aluminum monoselenide in R3m, rhombohedral by r2SCAN → volume 26.1 Å³/atom
Tl2Zr(BO3)2 in R-3m, rhombohedral by r2SCAN → volume 14.4 Å³/atom